| compound | symmetry | system | functional | remark | result |
|---|---|---|---|---|---|
| HfZrO4 | Pc | vacancy of O next to a vacancy of O, polar orthorhombic phase, Hf and Zr in alternate (001) planes, charge -1, spin 1/2, on the O site with 2 Hf and 2 Zr at a mean 2.19 Å and the O site with 2 Hf and 2 Zr at a mean 2.19 Å, about C1 symmetry, nucleus: Zr with 5 O at 2.12 to 2.28 Å, with the most spin | HSE06 hybrid DFT | not checked against measurements; this charge is never the stable one | quadrupolar coupling constant of ⁹¹Zr -25.0 MHz; nuclear quadrupole coupling asymmetry η 0.67 |
| adlayer of Cp on Pt(111) | - | in-plane cell area 1.69 nm² | optB88-vdW//rev-vdW-DF2 | not checked against measurements; a forced packing, past saturation | mean energy of formation per adsorbate from CH$_{4}$(g) and H$_{2}$(g) at 4.7 per nm² 5.65 eV |